| formula | case | method | remark | result |
|---|---|---|---|---|
| gas-phase ligand exchange Ir(acac)(CO)2 + SiH3N(CH3)2 → Ir(N(CH3)2)(CO)2 + SiH3OC(CH3)(CHC(CH3)(O)) | acac: acetylacetonate | ωB97M-V//ωB97X-D3(BJ) | - | Eckart transmission coefficient for the highest-energy transition state at 100 °C 1; Eckart transmission coefficient for the highest-energy transition state at 200 °C 1; Eckart transmission coefficient for the highest-energy transition state at 300 °C 1; Eckart transmission coefficient for the highest-energy transition state at 400 °C 1 |
| a-GaZnO (Ga:Zn = 1:1) | O atom (bonded to 2 Ga and 2 Zn; 2.77 Å from the defect) at an O vacancy holding one H (charge -1; as H on metal; the missing O was bonded to 2 Ga and 2 Zn; nearest metals Ga at 1.3 Å, Zn at 1.8 Å, Zn at 2.1 Å, Zn at 3.2 Å and Zn at 3.4 Å) | HSE06 on r2SCAN geometries | such values missed their lab check; a learned potential made the glass; metals trap two of the electrons, and in HSE06 such forms are almost never as stable as charge +1 | electric quadrupole coupling constant C_Q of the O-17 nucleus -3.25 MHz |
| polar orthorhombic ZrO₂ whose cation sites are 6.25% La and 6.25% Y, with 3.12% of the O sites vacant to compensate | 0 GPa, Zr₂₈La₂Y₂O₆₂ quasirandom supercell, single configuration, single domain, 1-axis on the long axis, 3-axis on the polarization vector as defined from cubic fluorite | r2SCAN+rVV10 | the polar phase is strongly distorted; functionals disagree widely | clamped-ion contribution to the piezoelectric constant e33 0.47 C m⁻²; ionic contribution to the piezoelectric coefficient e33 -0.65 C m⁻² |
| gas-phase reaction WO2I → WO2 + I | - | optB88-vdW//PBE0-D3(BJ) | not checked against measurements | ΔH_rxn at 298 K 317.5 kJ mol⁻¹ |